First-principles data

Task: estimate the transition-state theory on rev-vdW-DF2//r²SCAN+rVV10 result for the etch step (*O)3Si(OH) + HF(g) + HF(g) → (*O)3SiF + HF(g) + H2O(g) (HF replacing OH, with a second HF as the proton's relay) on amorphous SiO₂ bearing 2.1 trimethylsiloxy groups and 2.1 OH groups per nm² (at the silicon atom originally bound to oxygen at 1.60, 1.61, 1.62 and 1.65 Å, with the 1.62 Å bond being cleaved, 1.45 nm² slab model) (remark: r2SCAN+rVV10 missed its lab check on barriers; one patch of a glass that a learned potential made; one site of one small amorphous model).
Answer: log10 of the rate constant of crossing the barrier in s⁻¹ (from the adsorbed state, 25 °C) -4.5, log10 of the rate constant of crossing the barrier in s⁻¹ (from the adsorbed state, 250 °C) 2.8 and log10 of the rate constant of crossing the barrier in s⁻¹ (from the adsorbed state, 600 °C) 6.7

Q: What does HSE06 on r²SCAN geometries give for an O atom (bonded to 4 Zn; 2.80 Å from the defect) at an O vacancy holding one H (charge +1; as H on metal; the missing O was bonded to 1 In and 3 Zn; nearest metals Zn at 1.7 Å, Zn at 2.2 Å, In at 2.2 Å, Zn at 2.5 Å and Zn at 3.2 Å) in amorphous In-Zn oxide (In:Zn = 1:3) (remark: such values missed their lab check; a learned potential made the glass)?
A: The quadrupole coupling C_Q of ¹⁷O is -3.09 MHz.

Task: estimate the r²SCAN ΔSCF result for the O atom (of those within 4 Å) whose 1s level changes most at interstitial H (charge -1) in In-Ga-O in the amorphous phase (In:Ga at. ratio 1:1) (remark: not checked against measurements; a learned potential made the glass; without the cell's charged background, about 0.2 eV higher per unit of positive charge; some sites include a lasting rearrangement of the glass; most sites probably have a lower form).
Answer: core-level O 1s binding-energy shift (relative to its element's mean in the defect-free film, mean over 32 sites) -0.18 eV, core-level O 1s binding-energy shift (relative to its element's mean in the defect-free film, lowest of 32 sites) -0.78 eV, core-level O 1s binding-energy shift (relative to its element's mean in the defect-free film, highest of 32 sites) 0.58 eV, core-level O 1s binding-energy shift (relative to its element's mean in the defect-free film, mean over the 3 sites where it's bonded to 3 Ga) 0.23 eV, core-level O 1s binding-energy shift (relative to its element's mean in the defect-free film, mean over the 7 sites where it's bonded to 2 In and 1 Ga) -0.37 eV and core-level O 1s binding-energy shift (relative to its element's mean in the defect-free film, mean over the 4 sites where it's bonded to 2 In and 2 Ga) 0.08 eV

Task: estimate the rev-vdW-DF2 result for F adatom on Al/Ru-terminated RuAl(110) (remark: this method missed its lab check on binding energies).
Answer: harmonic free energy of adsorption at 10 Pa (200 °C) -3.79 eV, harmonic free energy of adsorption at 10 Pa (300 °C) -3.59 eV and harmonic free energy of adsorption at 10 Pa (400 °C) -3.39 eV

Q: What does r²SCAN+rVV10 give for Br on Te's site in 2H-MoTe2 in P63/mmc?
A: The distance from the Br atom to its nearest neighbour, Mo (charge 0) is 2.61 Å and the displacement of the Br atom from the lattice site (charge 0) is 0.17 Å.

Task: estimate the BEEF-vdW on rescaled rev-vdW-DF2 geometries result for a single Nb-for-Pd substitution in the uppermost atomic plane of Pd(111) (remark: the same calculation in rev-vdW-DF2 missed its lab check on pure metals).
Answer: substitution energy (Nb taken from solid Nb, Pd returned to solid Pd) -1.84 eV and segregation energy (from the like site 4.5 Å deep, negative if this site is favored) 0.83 eV

Q: What does rev-vdW-DF2 give for loss of one H atom from adsorbed SiH₃I to the surface, forming SiH₂I* and H*, on Si-terminated Mo₅Si₃(110) (remark: not checked against measurements)?
A: The reaction energy (each species adsorbed separately) is -0.77 eV.

Task: estimate the PBEsol at r²SCAN's lattice result for Si_Ga-V_Ga in zinc-blende GaP in No. 216 (charge -2, Cs symmetry, local vibrational mode: the 2nd highest of 4).
Answer: harmonic wavenumber (64-site cell, one k-point) 428 cm-1

Q: What does r²SCAN on HSE06 geometries give for the point defect Cr_Hf in ordered Hf₀.₅Zr₀.₅O₂ in No. 7 (polar orthorhombic phase, Hf and Zr in alternate (001) planes, charge -1, spin 3/2, about C1 symmetry, nucleus: O with 1 Cr at 2.00 Å, 1 Hf at 2.03 Å and 1 Zr at 2.15 Å, 2.0 Å from the atom with the most spin) (remark: in a test radical the isotropic part was over 25% off the all-electron value)?
A: The isotropic ¹⁷O hyperfine coupling a is 1.09 MHz and the axial ¹⁷O hyperfine coupling b (A∥ = a + 2b) is 1.26 MHz.

Task: estimate the LAK on r²SCAN geometries result for an In atom (bonded to 5 O; 3.90 Å from the defect) at an O vacancy with one H 3.6 Å away (charge -1; as H on metal; the missing O was bonded to 2 In, 1 Ga and 1 Zn; the metals nearest to the vacant site are Zn at 1.8 Å, In at 1.8 Å, Zn at 2.5 Å, In at 2.7 Å and In at 3.5 Å) in a-InGaZnO (In:Ga:Zn = 4:1:1) (remark: such values missed their lab check, which had only other elements; a learned potential made the glass; it may ionize in a larger cell; metals trap two of the electrons, and in HSE06 such forms are almost never as stable as charge +1).
Answer: quadrupole coupling C_Q of ¹¹⁵In -220 MHz

Task: estimate the RPBE on r²SCAN geometries result for Ge-for-Ni substitution in amorphous Ni₅₀Ta₅₀ (mean of the per-site values) (remark: not checked against measurements; a learned potential made the glass; only 2 sites gave a value).
Answer: substitution energy (against bulk Ge and bulk Ni) 0.01 eV

Q: What does ωB97M-V/SMD//B3LYP-D4 with 12 explicit outer waters give for the [Au(C₂H₃N₃)₂]⁺ cation in water (linear, singlet, ligand bound by 2 ring N, protonated at ring N ×2; ligand, in any protonation state: 1,2,4-triazole)?
A: The total intrinsic atomic orbital charge on the outer waters is 0.07 e.